At the DFT (r2SCAN) level, interstitial Ge in amorphous Ta<sub>2</sub>O<sub>5</sub> (net charge +1, Fermi energy at midgap, cell average over ground-state sites) (remark: not checked against measurements; a learned potential made the glass; charge or spin leaves the guest in some cells) shows a solution energy (against bulk Ge) of 0.77 eV and a solution energy (against a free Ge atom) of -3.11 eV.
According to DFT (r2SCAN), an extra Mg atom in amorphous Na2Si2O5 (charge +2, Fermi level at mid-gap, mean over cells' lowest sites) (remark: not checked against measurements; a learned potential made the glass) has a solution energy (against bulk Mg) of -2.84 eV and a solution energy (against a free Mg atom) of -4.55 eV.
At the RPBE on rescaled r2SCAN geometries level, N trapped at a vacancy of V in VSi2 [P6222] (N next to 4 Si, including the vacancy's formation, N taken from NH3 with release of H2, removed V referred to the pure element) (remark: not checked against measurements) shows a solution energy (without zero-point energy) of 5.21 eV and a solution energy (with zero-point energy from r2SCAN) of 4.79 eV.
At the HSE06 on r2SCAN geometries level, interstitial Ti in amorphous LaAlO<sub>3</sub> (net charge +3, Fermi energy at midgap, cell average over ground-state sites) (remark: not checked against measurements; a learned potential made the glass) shows a solution energy (against a free Ti atom) of -7.90 eV.
According to DFT (r2SCAN), an interstitial bromine atom in Ta [Im-3m] (lowest-energy site, Br coordinated by 6 Ta, Br from HBr with H<sub>2</sub> released) (remark: not checked against measurements) has a solution energy (without zero-point energy) of 4.28 eV and a solution energy (with zero-point energy) of 4.30 eV.
At the optB86b-vdW on r2SCAN geometries level, platinum incorporated on the tantalum sublattice in TaB<sub>2</sub> [P6/mmm] (remark: not checked against measurements) shows a solution energy (against bulk Pt and bulk Ta) of 3.24 eV.
At the PBEsol on r2SCAN geometries level, antimony incorporated on the titanium sublattice in Ti<sub>2</sub>N [P4<sub>2</sub>/mnm] (chemical-potential range limited by precipitation of the pure elements or by vacancies forming spontaneously, without other compounds as competing phases) (remark: not checked against measurements; may not be converged with the cell's size) shows a solution energy (Ti-rich, Sb from bulk Sb) of 4.28 eV and a solution energy (N-rich, Sb from bulk Sb) of 2.07 eV.
According to r2SCAN+rVV10 on r2SCAN geometries, an extra W atom in organosilicate glass (SiCOH) with CH2 as a quarter of its bridges (charge +3, Fermi level at mid-gap, mean over cells' lowest sites) (remark: not checked against measurements; the glass is a bond-switching model) has a solution energy (against bulk W) of 10.84 eV and a solution energy (against a free W atom) of 2.49 eV.
According to RPBE on r2SCAN geometries, Bi on Hf's site in HfB2 [P6/mmm] (rich limits set by the pure elements or spontaneous vacancies, ignoring other compounds) (remark: not checked against measurements; may not be converged with the cell's size) has a solution energy (Hf-rich, Bi from bulk Bi) of 8.48 eV and a solution energy (B-rich, Bi from bulk Bi) of 5.54 eV.
According to PBE0-D3(BJ) on r2SCAN+rVV10 geometries, one H2 molecule in amorphous phase of ZrSiO<sub>4</sub> (energetically preferred site in one glass model, centered 2.52 Å from the nearest atom of the unperturbed network, closest approach H–O at 2.34 Å) (remark: not checked against measurements; a learned potential made the glass) has a solution energy (from the free gas, negative if bound) of -0.11 eV.
According to PBEsol on r2SCAN geometries, rhodium incorporated on the ruthenium sublattice in RuAl [Pm-3m] (remark: not checked against measurements) has a solution energy (against bulk Rh and bulk Ru) of -1.05 eV.
At the optB86b-vdW on r2SCAN geometries level, Ti on Ta's site in Ta4N5 [I4/m] (rich limits set by the pure elements or spontaneous vacancies, ignoring other compounds) (remark: not checked against measurements) shows a solution energy (Ta-rich, Ti from bulk Ti) of -1.34 eV and a solution energy (N-rich, Ti from bulk Ti) of -3.90 eV.